Task: estimate the r2SCAN + Landauer transport result for O solute at the (10-12)[1-210] STGB in hcp Ru (interstitial, 1.46 solute atoms per nm²) (remark: this method missed its lab check on pure metals' clean boundaries; may not be converged).
Answer: impurity-induced excess boundary resistance (resistance × area) 0.012 fΩ m², RA product 0.556 fΩ m², mean electron reflection probability 49.2 % and area-normalized Landauer conductance 0.8854 ×10¹⁵ S/m²